Crystal; Space group; Functional; Remark; Magnetic moment per atom [μB/atom]
lithium hafnium sulfide (Li₂HfS₃); C2/m; r2SCAN meta-GGA; -; 0.00
MgCrO₄ (magnesium chromate); Cmcm; r2SCAN+U; -; 0.00
BaTeO₃ (barium tellurite); P2₁/m; B3LYP; -; 0.00
Na₂AuSn₃ intermetallic; P6₃/mmc; r2SCAN meta-GGA; -; 0.00
Ca₄PdAu intermetallic; Pmn2₁; r2SCAN meta-GGA; -; 0.00
In₄As₃P; Pmm2; r2SCAN+rVV10; -; 0.00
Cu2ZnSiTe2S2; C2; r2SCAN meta-GGA; -; 0.00
Mn4OF6; P42/nmc; r2SCAN+U; -; 0.00
monazite-type LaAsO4; P21/c; HSE06 hybrid DFT; -; 0.00
cubic pyrochlore scandium pyrogermanate; -; r2SCAN+rVV10; -; 0.00
LuCu₆O₈I; Fm3̄m; r2SCAN+U; -; 0.25
Sr3AlAs3; Cmce; r2SCAN+rVV10; -; 0.00
stannite-type Cu₂HgGeTe₄; -; r2SCAN+rVV10; -; 0.00
silver zinc gallium selenide (AgZn₂GaSe₄); Cm; r2SCAN+rVV10; -; 0.00
K₂SiAs₂; Ibam; r2SCAN meta-GGA; -; 0.00
Ti₂GeO₆; Ibam; r2SCAN meta-GGA; -; 0.00
Mg₂GaAsN₄; Pmn2₁; HSE06 hybrid DFT; -; 0.00
Hg₃Se₂S; Cc; HSE06 hybrid DFT; -; 0.00
zincblende beryllium selenide; -; r2SCAN+rVV10; -; 0.00
Li₂NiO₂F; C2/m; r2SCANh; -; 0.00
Y₄CBi₂; I4/mmm; r2SCAN+rVV10; the magnetic order is undecided; 0.12
CuAlTe₂ (copper aluminum telluride); I4̄2d; HSE06+D3; -; 0.00
AgSbCl₄; C2/c; r2SCAN+rVV10; -; 0.00
Sb₅Se; Cm; r2SCAN meta-GGA; -; 0.00
Sr₃V₃Sb₂O₁₄; P1̄; r2SCAN meta-GGA; the magnetic order is undecided; 0.05
YSc2N3; Immm; r2SCAN meta-GGA; -; 0.00
Zr₆CdTl intermetallic; Fm3̄m; r2SCAN meta-GGA; -; 0.00
SrIrGe3; I4mm; r2SCAN meta-GGA; -; 0.00
BaSr2(PO4)2; R3m; r2SCAN meta-GGA; -; 0.00
FeCo7; Fm-3m; r2SCAN meta-GGA; -; 1.94
PbZnVO₄(OH) (lead zinc vanadate hydroxide); P2₁2₁2₁; r2SCAN+U; -; 0.00
terbium cobalt boride (TbCoB); P4/nmm; r2SCAN meta-GGA; 4f moments left out; 0.00